DFT results

- BeNiF6 [P-1]: r2SCAN+rVV10 ΔEf -2.27 eV atom⁻¹
- KBaBN2 [Cmcm]: PBE ΔEf -0.79 eV atom⁻¹
- calcium silicon nitride (CaSiN2) [Pna21]: r2SCAN ΔEf -1.43 eV atom⁻¹
- hurlbutite (CaBe2(PO4)2): r2SCAN ΔEf -2.91 eV atom⁻¹
- BaGa2SiTe6 [I422]: r2SCAN+rVV10 ΔEf -0.65 eV atom⁻¹
- LaNi2P2 [I4/mmm]: r2SCAN ΔEf -1.06 eV atom⁻¹
- BaAlO(BO3) [C2/c]: r2SCAN ΔEf -3.11 eV atom⁻¹
- lanthanum yttrium actinium oxide (LaYAc2O6) [P21/c]: r2SCAN ΔEf -3.65 eV atom⁻¹
- RaCaSbH [P4/nmm]: r2SCAN ΔEf -0.98 eV atom⁻¹
- Zr2As3Se [P4/nmm]: r2SCAN ΔEf -1.07 eV atom⁻¹
- GdOI [R-3m]: r2SCAN+rVV10 ΔEf -2.90 eV atom⁻¹
- Sc-Re compound Sc3Re [Fm-3m]: PBE ΔEf 0.06 eV atom⁻¹